DFT results

Within r2SCAN, an H atom (of a hydroxyl; nearest O at 0.991 and 1.71 Å; its O has Zn at 1.94 Å (which has 4 O), Ga at 2.13 Å (5 O), In at 2.39 Å (6 O)) at interstitial H (charge -1; as a hydroxyl; nearest metals Zn at 2.1 Å, Ga at 2.3 Å, Ga at 2.5 Å, In at 2.9 Å and In at 3.2 Å) in a-InGaZnO4 (cooling rate 270 K/ps) (remark: such values missed their lab check, which had only other elements; a learned potential made the glass; metals trap two of the electrons, and in HSE06 such forms are almost never as stable as charge +1; includes a lasting rearrangement of the glass) is found to have a quadrupole coupling C_Q of ²H of 0.212 MHz and a field-gradient asymmetry η of 0.12.